Simulation summary

Within HSEsol, Cs$_{2}$LiVI$_{6}$ (No. 164) is found to have a largest local spin magnetic moment μ$_{spin}$ of 1.996 μ_B.

MnPtO$_{4}$ (No. 12) was studied in PBEsol+SOC, where its largest local spin magnetic moment μ$_{spin}$ equals 2.836 μ_B and its largest absolute orbital contribution to an atom's magnetic moment equals 0.013 μ_B.

Within DFT (r2SCAN), SrMnO$_{3}$ (strontium manganese trioxide) (No. 167) (remark: not the ground state) is found to have a largest local spin magnetic moment μ$_{spin}$ of 2.578 μ_B. When SrMnO3 (cubic perovskite, Pm-3m) is measured, the ordered moment is 2.6 μB (for Mn).

RaMoF$_{6}$ (No. 166) (-1% isotropic strain within the (11-20) plane) was studied in r²SCAN+SOC, where its largest local spin magnetic moment μ$_{spin}$ equals 1.703 μ_B and its largest absolute orbital contribution to an atom's magnetic moment equals 0.136 μ_B.